Computed values

binary-encounter-Bethe (BEB) theory on Hartree-Fock orbitals with an ωB97M-V threshold run on gaseous TiEtCl2, name: dichloro(ethyl)titanium (remark: not checked against measurements; Hartree-Fock's electronic state may differ from DFT's) finished: electron-impact TICS at 50 eV = 14.0 Å², electron-impact TICS at 70 eV = 14.8 Å², electron-impact TICS at 100 eV = 14.4 Å², electron-impact TICS at 200 eV = 11.4 Å², electron-impact TICS at 500 eV = 6.66 Å², electron-impact TICS at 1000 eV = 4.03 Å²
GGA-PBEsol run on zinc blende Ga0.75Sc0.25N with La on 4.17% of the cation sites, stress-free, one quasi-random Ga34Sc12La2N48 cell (remark: not checked against measurements) finished: a-axis lattice parameter = 4.628 Å
HSE06 ΔSCF on r²SCAN geometries run on 4H-CSi (No. 186), In incorporated on the Si sublattice (InSi), 4H polytype, charge -1, on the Si site with 4 C at 1.89 to 1.90 Å, atom: Si with 4 C at 1.83 to 1.91 Å, 3.1 Å from the defect (remark: such values missed their lab check; the frozen core may make Si's shifts 10 to 20% too large) finished: silicon 2p core-electron binding energy minus its value at the same site in the defect-free lattice = -0.53 eV, Si 2p core-level shift with respect to the site-averaged pristine bulk value = -0.51 eV
r²SCAN+rVV10//rev-vdW-DF2 run on elementary step HCO* + * → CO* + H* on Co(0001) (remark: the same calculation in rev-vdW-DF2 missed its lab check; the saddle is mainly another motion than the bond's breaking) finished: Ea from the adsorbed reactant = 0.28 eV
r²SCAN+rVV10//rev-vdW-DF2 run on atomic Cl adsorbed on Al-terminated θ-CuAl2(001) (remark: the same calculation in rev-vdW-DF2 missed its lab check on binding energies) finished: harmonic Gibbs free energy of adsorption at 10 Pa and 200 °C = -2.96 eV, harmonic Gibbs free energy of adsorption at 10 Pa and 300 °C = -2.76 eV, harmonic Gibbs free energy of adsorption at 10 Pa and 400 °C = -2.57 eV
r²SCAN+rVV10 run on lanthanum- and yttrium-doped Pca2_1 Hf₀.₅Zr₀.₅O₂ with the two dopants on 6.25% and 6.25% of the cation sites respectively and 3.12% of the O sites vacant for charge compensation, cell relaxed to zero stress, single Hf₁₄Zr₁₄La₂Y₂O₆₂ SQS, lowest-energy polarization inversion path found with no imposed uniformity, 32 f.u. (remark: the saddle is unconfirmed) finished: volume per cation site at the transition state = 34.58 Å3, calculated bandgap (at the transition state) = 3.69 eV
RPBE ΔSCF on r²SCAN+rVV10 geometries run on O-covered Mo(110) (0.50 ML, threefold sites, 2×1), C atom (bonded to 3 H and Al; one of 2 alike) of intact adsorbed AlMe3, θ = 0.89 nm⁻² (remark: not checked against measurements; at best metastable, as a reacted form is lower) finished: C 1s core-level shift (CLS) referenced to C coordinated by 3 H and Al in the free AlMe3 molecule, aligned to the vacuum level by adding the adsorbate-free surface's work function = -1.38 eV
RPBE run on hcp/bcc Ru(0001)/Mo(110) heterointerface, stacking from bottom to top, 12:11 coincidence cell, strain ≤ 2%, close-packed rows rotated by 14° from one crystal to the next (remark: the same calculation in r2SCAN missed its lab check; an idealized interface) finished: work of adhesion between the lower Ru and the upper Mo = 4.23 J m⁻²
RPBE run on fcc Ir Σ3(112)[1-10] symmetrical tilt grain boundary with Mn solute, one segregated atom for every 0.72 nm² of boundary (remark: the same calculation in r2SCAN missed its lab check) finished: minimum segregation energy over all sites, relative to a substitutional site in bulk Ir (negative if bound) = -0.04 eV
HSE06 on r²SCAN+rVV10 geometries run on P42/nmc HfO₂ with 6.25 cation% Ce layered plane by plane into adjacent cation planes normal to the polar phase's c-axis, fully relaxed Hf₃₀Ce₂O₆₄ supercell (remark: not checked against measurements) finished: calculated bandgap (counting any defect levels) = 4.18 eV
HISS run on H_O (one H on an O site) in amorphous In-Ga-Zn oxide with In:Ga:Zn = 2:1:1, site-averaged value (remark: a learned potential made the glass; not checked against measurements; some of its traps are shallow in r2SCAN, and may ionise in a larger cell) finished: (+1/−1) transition level below the conduction band = -0.57 eV, EC − ε(+1/-1) after any downhill hop in each charge state = -0.65 eV
DD-RSH-CAM run on 2H-MoTe₂ (No. 194), interstitial Cl atom (Clᵢ) (remark: a lower state may be missing; this method missed its lab check) finished: highest stable defect charge state = 1 e, lowest stable defect charge state = -1 e
HSE06 run on interstitial H in amorphous In-Ga-Zn oxide (In:Ga:Zn = 1:3:2), mean over sites (remark: a learned potential made the glass; not checked against measurements; in r2SCAN it would probably ionise first at some sites) finished: lowest Em for one H jump from metal to metal, charge -1 = 0.78 eV
scalar-relativistic PBE0 run on single gas-phase pair of neutral Ag and Sb atoms, zero of energy at infinitely separated atoms, lowest electronic state obtained (remark: not checked against measurements) finished: pair interaction energy at an interatomic distance of 0.8 Å = 667.3 eV, pair interaction energy at an interatomic distance of 0.9 Å = 420.5 eV, pair interaction energy at an interatomic distance of 1 Å = 272.2 eV, pair interaction energy at an interatomic distance of 1.1 Å = 177.3 eV, pair interaction energy at an interatomic distance of 1.2 Å = 113.9 eV, pair interaction energy at an interatomic distance of 1.3 Å = 73.03 eV
ωB97M-V/SMD//B3LYP-D4 with 12 explicit outer waters run on loss of H⁺ from [Ti(OH)₂(H₂O)₄]⁺ to give [Ti(OH)₃(H₂O)₃] in water (remark: this method missed its lab check; the method's mean absolute error on like measurements is 1.6 log units) finished: pK_a at 25 °C = 8.7, ΔG°_rxn(25 °C) = 49.7 kJ/mol
r²SCAN run on Al₂MgO₄ spinel (No. 227), La incorporated on the Mg sublattice (LaMg) (remark: this charge state isn't settled) finished: closest lanthanum–oxygen distance, charge state 0 = 2.20 Å, La displacement from the ideal lattice site, charge state 0 = 0.01 Å
GGA-PBEsol run on Si(110) with adsorbed H covering the rest of the surface, band of the antisymmetric stretch of H bonded to two Si (one mode per cell) at the reacting site after the step SiH2Cl* → SiH* + HCl(g) (at two bonded surface atoms (Ge-SiH2Cl and Ge-H)), 1.3 nm² supercell (remark: not checked against measurements; the product may have lower forms) finished: IR intensity per cell with the field normal to the surface = 52 km/mol
r²SCAN run on AlIr (No. 221), interstitial N diffusion, at the highest-energy saddle point for 3D diffusion, N coordinated by 2 Al and 3 Ir (remark: the real crystal is probably full of vacancies, unlike this ideal one) finished: energy ħω of the lower of the two N modes transverse to the diffusion path (frozen lattice) = 74 meV, higher vibrational energy ħω of N perpendicular to the migration path (host atoms fixed) = 107 meV
HISS + transition-state theory with r²SCAN prefactors run on H_i defect in amorphous Ga-Zn oxide, cation ratio Ga:Zn = 1:5, number of atoms: 150, sample index: 3 (remark: a learned potential made the glass; the activation energy is too high, to judge by measurements) finished: log10 of the defect diffusion coefficient in cm²/s for charge state +1 at 100 °C = -17.0, log10 of the defect diffusion coefficient in cm²/s for charge state +1 at 200 °C = -13.7, log10 of the defect diffusion coefficient in cm²/s for charge state +1 at 300 °C = -11.5, log10 of the defect diffusion coefficient in cm²/s for charge state +1 at 400 °C = -10.0
r²SCAN run on non-crystalline In-Zn oxide of metal composition In:Zn = 1:2, In atom (bonded to 5 O; 2.23 Å from the defect) at an O vacancy (charge +2; the missing O was bonded to 2 In and 2 Zn; nearest metals In at 2.2 Å, Zn at 2.3 Å, Zn at 2.4 Å, In at 2.6 Å and Zn at 3.4 Å) (remark: not checked against measurements; a learned potential made the glass; includes a lasting rearrangement of the glass; without the cell's charged background, about 0.2 eV higher per unit of positive charge; with the core hole its sign may differ) finished: initial-state In 1s core-level binding energy shift relative to the In average in the defect-free film = 0.35 eV, initial-state chemical shift of the In 1s XPS binding energy from the same atom's defect-free value = 0.54 eV
r²SCAN run on beta-N₄Si₃ (No. 176), Al–Si defect pair (AlSi–SiN), charge +2, C1 symmetry, local vibrational mode: the highest of 3, mostly of atoms other than the defect's Al, in a phonon gap finished: mode kinetic energy fraction on N at 2.06 Å from the defect's Al = 0.45, mode kinetic energy fraction on N at 1.80 Å from the defect's Al = 0.12, kinetic energy distribution (KED) fraction for one nitrogen atom in the vicinity of the defect = 0.09, kinetic energy distribution (KED) fraction for one silicon atom in the vicinity of the defect = 0.06, KE(defect Al)/KE(mode) = 0.03
ωB97M-V/SMD//B3LYP-D4 run on first intermediate in the aqueous cleavage of the Si-N bond of Si(NH2)2(OH)-NHSiH3 (a cluster model of silicon nitride) by HF2⁻ with NH4⁺, 3 further explicit waters, etchant at 1 mol/L, its parts already together, associative path; at this point: adduct finished: Si-N WBO (bond to leaving group) = 0.76, intrinsic atomic orbital partial charge on the central silicon atom = 1.80 e, IAO charge on the leaving N = -1.18 e, Wiberg index of the Si–F bond just formed = 0.47
r²SCAN-D4//ωB97X-D3(BJ) run on gas-phase NH₂⁺ formation via e⁻ + MoCl₄(NH₂) → MoCl₄ + NH₂⁺ + 2e⁻ (remark: not checked against measurements) finished: thermochemical reaction threshold ΔE(0 K) = 13.29 eV
B3LYP-D4/C-PCM with no outer waters run on aqueous [In(C₆H₁₂NO₄)(H₂O)₃]²⁺ ion, capped octahedral, singlet, ligand bound by 2 alcohol OH, 1 amine N and 1 carboxyl O, protonated at coordinated alcohol O ×2; ligand, in any protonation state: bicinate finished: distance from the In center to the coordinated carboxyl oxygen = 2.170 Å, shortest bond length from In to the ligand's alcohol OH = 2.263 Å, longest bond length from In to the ligand's alcohol OH = 2.323 Å, bond distance between the indium centre and the ligand's amine N atom = 2.375 Å, shortest In–OH2 bond length = 2.250 Å, maximum In–O distance to coordinated water = 2.278 Å
r²SCAN+rVV10 run on Ge(100)-(2×1):H with one H per dimer atom, etch step (*Ge)2(*GeH)GeH + HBr(g) → (*Ge)2GeHBr + *GeH2 (HBr breaking the Ge-Ge dimer bond), 1.28 nm² supercell (remark: this method missed its lab check on barriers; a lower path may exist) finished: activation barrier relative to the adsorbed reactants = 1.16 eV, TS energy relative to isolated reactants = 0.99 eV, Ea,rev = 1.72 eV, overall Ea (max. rise from any state to a later state) = 1.16 eV
RPBE on r²SCAN+rVV10 geometries run on Pca2_1 Hf₀.₅Zr₀.₅O₂(001) ferroelectric capacitor with Si-terminated MoSi₂(001) electrodes under short-circuit boundary conditions, 8 cation planes thick, ordered alloy, tetragonal MoSi2 strained to fit the film, abrupt single-domain model, polarization counted from cubic fluorite, polarized from bottom to top, with one O moved from the film's outermost layer into the electrode at the bottom interface, one per 53 Å², neutral cell (remark: not checked against measurements; an unfinished lab check has two electrodes in the wrong order) finished: energy cost of moving the O atom from the film into the electrode = 3.46 eV
HSE06 run on single N-for-O substitution in an amorphous oxide with cation composition In:Ga:Zn = 1:4:1, O site, d(O–Zn) = 1.96, 1.98 Å, d(O–Ga) = 2.02 Å and d(O–In) = 2.17 Å in the defect-free cell (remark: a learned potential made the glass; not checked against measurements, and a related check on crystals missed; a single hole may be bound too weakly; one site in one model) finished: (0/−1) acceptor level below the conduction band = 1.37 eV, (0/−1) acceptor level above the valence band = 1.63 eV
optB88-vdW//rev-vdW-DF2 run on the reaction acac* → CH3C(O)CHC(CH2)O* + H* on Rh(111), acac: acetylacetonate (remark: the same calculation in rev-vdW-DF2 missed its lab check) finished: Ea from the adsorbed reactant = 0.46 eV
rev-vdW-DF2 run on SiCl3N(CH3)2 adsorbed on Si-terminated C54-TiSi2(111) finished: change in zero-point energy upon adsorption = 0.02 eV, adsorbate net charge from Bader charge analysis = -0.01 e, Δφ on adsorption at 1.36 nm² per adsorbate = -0.32 eV, highest harmonic vibrational frequency of the adsorbate = 3028 1/cm
ωB97M-V/SMD//B3LYP-D4 run on aqueous cleavage of the Si-O bond of SiF2-O in the ring SiF2O(SiH2O)2 (a cluster model of strained SiO2) by acid hydrolysis with H3O⁺, 3 additional explicit H₂O, etchant at 1 mol L⁻¹, alternative pathway (associative) rather than the lowest found (remark: this method missed its lab check; probably too high, as the hydronium must stay beside the bond) finished: maximum Gibbs energy rise from the reactants or any minimum to a later transition state at 25 °C = 81.8 kJ/mol
GGA-PBEsol run on interstitial B at the coincidence interface of Si-terminated NiSi2(111) with Ti-terminated TiN(111), one impurity atom per 0.88 nm², near-coincidence match of 7:12 surface cells, in-plane rotation 10.9°, misfit accommodated by straining TiN -2.8% and -2.8% (remark: the same calculation in r2SCAN missed its lab check; an idealized interface, with no sites tried inside the TiN; the conductor would break within itself first; a host atom has crossed to the other face) finished: Rice-Wang embrittlement energy per solute atom, signed negative for embrittlers and positive for cohesion enhancers, solute ending up on the TiN fracture surface = -0.05 eV
HSE06-D3(BJ) on r²SCAN+rVV10 geometries run on MoSe₂/Ga₂Se₃ heterobilayer with polar α-In₂Se₃-type Ga₂Se₃, 2×2/√3×√3 interface, twist θ = 30°, polar sheet strained to commensurability, its P away from MoSe₂, contact on its CN = 6 side (remark: not checked against measurements) finished: electrostatic potential jump across the slab, top minus bottom vacuum = -1.263 V